{"compound": "rhombohedral Al4As2GaSb3", "space_group": "R3m, no. 160", "method": "r²SCAN", "density [g/cm³]": 4.295, "mean distance to the nearest neighbour [Å]": 2.553, "lattice constant a [Å]": 4.231, "lattice constant c [Å]": 51.84, "mean distance from the Sb site to its 4 nearest neighbours [Å]": 2.635}
{"compound": "rhombohedral Ag-Pd-Sn compound Ag2Pd3Sn2", "space_group": "R3m, no. 160", "method": "r²SCAN", "density [g/cm³]": 10.01, "mean distance to the nearest neighbour [Å]": 2.716, "lattice constant a [Å]": 4.503, "lattice constant c [Å]": 21.90, "mean distance from the Ag site to its first shell of neighbours [Å]": 2.979}
{"compound": "Rb4SSe", "space_group": "R-3m", "method": "r²SCAN", "density [g/cm³]": 3.035, "mean distance to the nearest neighbour [Å]": 3.390, "lattice constant a [Å]": 5.595, "lattice constant c [Å]": 27.42, "mean distance from the Rb site to its first shell of neighbours [Å]": 3.638}
{"compound": "cubic cesium indium fluoride (CsInF3)", "space_group": "Fm-3m, no. 225", "method": "GGA-PBEsol", "density [g/cm³]": 4.971, "mean distance to the nearest neighbour [Å]": 2.387, "lattice constant a [Å]": 9.338, "mean distance from the F site to its first shell of neighbours [Å]": 2.096}